First-principles data

We ran r2SCAN+rVV10 on ordered Sr₀.₅Ca₀.₅Pb₃ (space group P4/mmm) (remark: doubtful: it includes the strain energy of another functional's geometry) and found that its ΔH_mix relative to SrPb₃ (Pm3̄m) and CaPb₃ (Pm3̄m) is -0.162 meV per atom.